Within PET-OMat-S (machine-learned potential), Ti3MoC2As2 (P3m1) is found to have an elastic tensor component C44 of 148.7 GPa, a Hill-averaged Poisson ratio of 0.252, a longitudinal wave speed cL in a polycrystal of 7.062 km/s, a transverse sound velocity vt of the polycrystalline aggregate of 4.069 km/s and a θD from elastic constants of 567.9 K. intermetallic YTi3 (Cmcm) was studied in PET-OMat-S (machine-learned potential), where its volume per atom equals 20.5 Å³/atom. the gallium aluminum nitride GaAl3N4 (P3m1) was studied in G0W0+BSE, where its refractive index at 589 nm including excitonic effects equals 2.180. Within r2SCAN, intermetallic Au7Rh (Fm-3m) is found to have a volume per atom of 17.0 Å³/atom. Within r2SCAN, InGa2N2As (Imm2) (biaxially strained by +1.5% in the (001) plane, cell otherwise fixed) is found to have a frequency of the lowest Γ-point optical mode (negative values denote imaginary frequencies) of 74.12 cm⁻¹. the silver thallium tin chloride AgTlSnCl6 (P312) was studied in SevenNet-l3i5 (machine-learned potential), where its volume per atom equals 31.7 Å³/atom. the tungsten zirconium carbide WZrC2 (P-6) was studied in HSE06, where its calculated band gap equals 0.00 eV. Within MS2, the calcium scandium sulfide CaScS2 (P63/mmc) (remark: doubtful: it includes the strain energy of another functional's geometry) is found to have an E_f of -2.10 eV per atom. the lanthanum copper tin selenide La3CuSnSe7 (P63) (-4.5% axial strain in the [11-20] direction) was studied in r2SCAN+rVV10, where its volume per atom equals 26.0 Å³/atom. Within N12, In3GaN2As2 (Cmm2) is found to have an E_f of 0.16 eV per atom. Within PBEsol, the scandium indium zirconium carbide ScInZr2C4 (Cmmm) is found to have a θD from elastic constants of 545.1 K. Y4S2TeSeH4 (C2/m) (lattice fixed to that of La4S2TeSeH4) was studied in PBEsol, where its εs equals 28.4.